1. ThFe4Al8 (C2/m), neutral V_Al defect (10-fold site), 26-atom host supercell: r2SCAN density of electronic states g(E) within roughly 0.4 eV on either side of the Fermi level 0.530 states/eV per atom, electron spin polarization in an energy window around E_F -37.35 %, net spin magnetization integrated over the cell 15.72 μB, maximum atom-resolved spin moment 2.361 μB
2. ordered Ta0.4Nb0.6N (P-6m2), neutral V_Nb defect (site 2 of 2), 40-atom host supercell: PBE density of electronic states g(E) within roughly 0.4 eV on either side of the Fermi level 0.228 states/eV per atom